DFT results

LC-ωPBE-D3(BJ)/SMD//B3LYP-D4 with no outer waters and a literature proton hydration energy gives the aqueous half-reaction [RuO3(OH)(H2O)] + e⁻ ⇌ [RuO3(OH)(H2O)]⁻ (remark: the same calculation in ωB97M-V/SMD missed its lab check; the method's mean absolute error on like measurements is 0.44 V) a standard reduction potential vs SHE of 1.45 V.

PBE0-D3(BJ)/SMD//B3LYP-D4 with no outer waters and a literature proton hydration energy gives the aqueous half-reaction [Fe(OH)(H2O)5]²⁺ + e⁻ ⇌ [Fe(OH)(H2O)5]⁺ (remark: the same calculation in ωB97M-V/SMD missed its lab check; the method's mean absolute error on like measurements is 0.38 V) a standard reduction potential vs SHE of 0.75 V.

ωB97M-V/SMD//B3LYP-D4 with 12 explicit outer waters predicts that the 2H⁺/2e⁻ reduction of [Sn(OH)5(H2O)]⁻ to [Sn(OH)3]⁻ and 3 H2O in water (remark: the method's mean absolute error on like measurements is 0.19 V) has a standard reduction potential vs SHE of 0.02 V.

ωB97M-V/C-PCM//B3LYP-D4 with no outer waters and a literature proton hydration energy gives the aqueous half-reaction [Cu(C2H4NO2)2(H2O)] + e⁻ ⇌ [Cu(C2H4NO2)2]⁻ + H2O (ligand, in any protonation state: glycinate) (remark: the same calculation in ωB97M-V/SMD missed its lab check) a standard reduction potential vs SHE of -0.40 V.

DLPNO-CCSD(T)/CBS//B3LYP-D4 plus ωB97M-V/SMD solvation with no outer waters predicts that the aqueous half-reaction [Te(OH)6] + 2 H⁺ + 2 e⁻ ⇌ [TeO(OH)2(H2O)] + 2 H2O (remark: the same calculation in ωB97M-V/SMD missed its lab check; the method's mean absolute error on like measurements is 0.29 V) has a standard reduction potential vs SHE of 1.04 V.

PBE0-D3(BJ)/SMD//B3LYP-D4 with no outer waters and a literature proton hydration energy predicts that the aqueous half-reaction [MoOF2(OH)(H2O)2] + e⁻ ⇌ [MoF2(OH)3(H2O)]⁻ (remark: the same calculation in ωB97M-V/SMD missed its lab check; the method's mean absolute error on like measurements is 0.38 V; a structure keeps a stray imaginary mode) has a standard reduction potential vs SHE of -0.58 V.

ωB97M-V/C-PCM//B3LYP-D4 with no outer waters and a literature proton hydration energy gives the aqueous half-reaction [Ce(C2H5NO2)(OH)(H2O)5]³⁺ + H2O + e⁻ ⇌ [Ce(C2H4NO2)(H2O)7]²⁺ (ligand, in any protonation state: glycinate) (remark: the same calculation in ωB97M-V/SMD missed its lab check) a standard reduction potential vs SHE of 2.00 V.

ωB97M-V/SMD//B3LYP-D4 with 12 explicit outer waters predicts that the aqueous half-reaction [Cu(H2NSO3)(H2O)5]⁺ + e⁻ ⇌ [Cu(H2NSO3)(H2O)3] + 2 H2O (ligand, in any protonation state: sulfamate) (remark: the method's mean absolute error on like measurements is 0.19 V) has a standard reduction potential vs SHE of 0.35 V.